Compound & Space group & Theory & Result \\
\hline
orthorhombic CaGa2O4 (calcium gallate) & Pbcm, #57 & r2SCAN + SOC & valence spin splitting 0.00 meV; valence spin splitting coefficient α 0.00 eV Å; conduction spin splitting 0.00 meV; conduction spin splitting coefficient α 0.00 eV Å \\
triclinic C12H11NO4 & P-1, #2 & r2SCAN + SOC & valence spin splitting 0.00 meV; valence spin splitting coefficient α 0.00 eV Å; conduction spin splitting 0.00 meV; conduction spin splitting coefficient α 0.00 eV Å \\
Cs3ScS3 & C2/m & r2SCAN + SOC & valence spin splitting 0.00 meV; valence spin splitting coefficient α 0.00 eV Å; conduction spin splitting 0.00 meV; conduction spin splitting coefficient α 0.00 eV Å \\
monoclinic Ta3TiLaO11 & C2, #5 & r2SCAN + SOC & valence spin splitting 0.00 meV; valence spin splitting coefficient α 0.06 eV Å; conduction spin splitting 64 meV \\
C8H18N4O6 & P21/c & r2SCAN + SOC & valence spin splitting 0.00 meV; valence spin splitting coefficient α 0.00 eV Å; conduction spin splitting 0.00 meV; conduction spin splitting coefficient α 0.00 eV Å \\
monoclinic ZnGeO3 (zinc metagermanate) & C2/c, #15 & r2SCAN + SOC & valence spin splitting 0.00 meV; valence spin splitting coefficient α 0.00 eV Å; conduction spin splitting 0.00 meV; conduction spin splitting coefficient α 0.00 eV Å \\
orthorhombic Th2H2Se3 & Immm, #71 & r2SCAN + SOC & valence spin splitting 0.00 meV; valence spin splitting coefficient α 0.00 eV Å; conduction spin splitting 0.00 meV; conduction spin splitting coefficient α 0.00 eV Å \\
Cs2RbInBi2 & Ibam & r2SCAN + SOC & valence spin splitting 0.00 meV; valence spin splitting coefficient α 0.00 eV Å; conduction spin splitting 0.00 meV; conduction spin splitting coefficient α 0.00 eV Å \\